Calculated properties

Crystal	Space group	Case	Functional	Remark	Result
Ba2SnIn	Cm	-	LDA	-	electronic density of states near the Fermi level (within about 0.2 eV) 0.722 states/eV per atom; average Fermi velocity 3.454 10⁵ m/s
TaNiGa2	P4/mmm	-	TM	-	electronic density of states near the Fermi level (within about 0.2 eV) 0.506 states/eV per atom
SrAu2Ga2	Fddd	on the lattice of SrRh2Ga2	HSE06	-	electronic density of states near the Fermi level (within about 0.2 eV) 0.384 states/eV per atom
La3RhIn3Sn2	P-62m	-	PBEsol+SOC	-	electronic density of states near the Fermi level (within about 0.2 eV) 0.460 states/eV per atom
TiSnTaS6	P3m1	+1% [11-20] uniaxial strain	r2SCAN+D3(BJ)	-	electronic density of states near the Fermi level (within about 0.2 eV) 0.308 states/eV per atom; strain-induced change in total energy 0.921 meV/atom; uniaxial normal stress (compression negative) 1.412 GPa
TlGeTe3	P21/m	-	r2SCAN	doubtful: the cell's symmetry or starting geometry may have kept it from a lower structure	electronic density of states near the Fermi level (within about 0.2 eV) 0.340 states/eV per atom
Co2RuSi2	R3m	using the Co2NiSi2 cell parameters	r2SCAN	-	electronic density of states near the Fermi level (within about 0.2 eV) 0.376 states/eV per atom; spin polarization around the Fermi energy -16.78 %; highest spin magnetic moment among all atomic sites 0.869 μ_B
MgY3Rh3Zn2	Amm2	-	r2SCAN	-	electronic density of states near the Fermi level (within about 0.2 eV) 0.501 states/eV per atom